Task: estimate the r²SCAN result for TiRhNi2 (space group I4/mmm).
Answer: ρ_calc 8.975 g/cc, average nearest-neighbor distance ⟨d_NN⟩ 2.553 Å, unit cell dimension a 3.610 Å, c 7.612 Å and ⟨d⟩ from the Ni site to its 12 NNs 2.600 Å